A H–vacancy defect pair (H_i–v_Si) in α-quartz SiO2 [P3221] (charge +1, spin 1, about C1 symmetry, nucleus: O with 1 O at 1.21 Å, part of the defect and with the most spin) was studied in HSE06, where its ¹⁷O Fermi contact term equals -36.4 MHz, its b(¹⁷O) in A∥ = a + 2b equals 47.8 MHz, its nuclear quadrupole coupling constant of ¹⁷O equals -8.42 MHz, its EFG asymmetry (Vxx − Vyy)/Vzz equals 0.03, its integrated spin magnetization in the atom's Voronoi volume equals 1.020 electrons and its s contribution to the site's PAW-sphere spin magnetisation equals 0.014 electrons.
Ti on Hf's site next to a vacancy of O in monoclinic HfO2 [P21/c] (charge -2, spin 1, on the O site with 4 Hf at a mean 2.20 Å, about C1 symmetry, nucleus: O with 2 Hf at 1.98 to 2.06 Å and 1 Ti at 2.13 Å, 2.13 Å from the atom with the most spin) was studied in PBEsol on HSE06 geometries, where its ¹⁷O Fermi contact term equals 2.86 MHz, its b(¹⁷O) in A∥ = a + 2b equals -0.66 MHz, its nuclear quadrupole coupling constant of ¹⁷O equals -0.02 MHz and its integrated spin magnetization in the atom's Voronoi volume equals 0.022 electrons.